Simulation summary

r²SCAN run on In-Zn-O in the amorphous phase (In:Zn at. ratio 1:5), In atom (bonded to 5 O; 3.78 Å from the defect) at an O vacancy (charge 0; the missing O was bonded to 4 Zn; nearest metals Zn at 1.7 Å, Zn at 1.9 Å, Zn at 2.1 Å, Zn at 2.8 Å and Zn at 2.9 Å) (remark: such values missed their lab check, which had only other elements; a learned potential made the glass; it may ionize in a larger cell) finished: ¹¹⁵In C_Q = -142 MHz, η_Q = 0.15
detailed balance with unit sticking on RPBE//rev-vdW-DF2 run on TiF4 on the N/Ti-terminated (100) surface of TiN (remark: the same calculation in rev-vdW-DF2 missed its lab check on binding energies) finished: log10 of the desorption rate constant in s⁻¹ at 200 °C = 1.1, log10 of the desorption rate constant in s⁻¹ at 300 °C = 4.0, log10 of the desorption rate constant in s⁻¹ at 400 °C = 6.0